Computed values

Within r2SCAN, Sc2ON [I41/amd] is found to have a ΔEf of -2.8 eV/atom.
GaAl3O6 [No. 8] was studied in HSE06, where its formation energy ΔEcp relative to the most competing phases equals 31 meV atom⁻¹.
Within r2SCAN, the (0 0 1) face of Mn2FeOs2Ir [No. 12] is found to have an energy of oxygen adsorption with the regularized-restored SCAN (r²SCAN) functional of -0.92 eV, an energy of nitrogen adsorption with the regularized-restored SCAN (r²SCAN) functional of -1.37 eV and a r²SCAN adsorption energy difference ΔE_N* − ΔE_O* of -0.45 eV.
Al3O4F [No. 63] was studied in PBE0, where its net magnetic moment μ equals 0.0 Bohr magnetons per atom.
Within PBE0, Tl11CuPa4F32 [No. 5] is found to have a net magnetic moment μ of 0.0 Bohr magnetons per atom.
Within r2SCAN, against HSE06's band edges, substitutional zinc on the indium site (Zn_In) in bixbyite indium(III) oxide [No. 206] is found to have an ionisation energy of the defect's deepest level with respect to the closer band edge of 1.18 eV and a dopant acceptor level above the VBM of 1.18 eV.
Within r2SCAN, the (0 1 -1) face of IrInSi3P4 [No. 1] (remark: may be polar) is found to have a surface energy σ of 1.2 J m⁻².
Within r2SCAN, NiGa4N5 [No. 115] is found to have a highest magnetic moment on any atom of 1.08 μ_B, a μ_0M_s of 0.00 T, a Fermi-level spin polarization magnitude of 0.00 % and an energy of the lowest non-ferromagnetic order relative to the ferromagnetic state of -92 meV per magnetic atom.
Within r2SCAN, Zn2Be2Se3S [No. 31] is found to have a smallest principal value of the conduction-band effective mass tensor of 0.29 m_e, a maximum directional electron effective mass of 0.82 m_e, an energy separation to the next conduction band at the CBM of 0.38 eV, a smallest splitting between the lowest and next conduction bands near the conduction band minimum of 0.22 eV, an energy separation between the CBM and the opposite-spin conduction band edge of 0.00 eV and a minimum eigenvalue of the hole effective-mass tensor of 0.28 m_e.
Ag2CdO4 [I41/amd] was studied in derived from a search for surface states (r2SCAN), where its semilocal Eg(surface)/Eg(bulk) equals 76 %.
FrIr2B2 [No. 139] was studied in r2SCAN+rVV10, where its shear modulus equals 40 GPa and its tensile modulus equals 102 GPa.
Zn3InAl5Se12 [No. 5] was studied in the study of doping limits (r2SCAN+rVV10, against HSE06's band edges), where its p-type doping limit relative to the valence band maximum equals 1.03 eV, its upper limit of the Fermi level under n-type doping, measured down from the CBM equals 1.24 eV and its lower of the n-type and p-type doping limits equals 1.03 eV.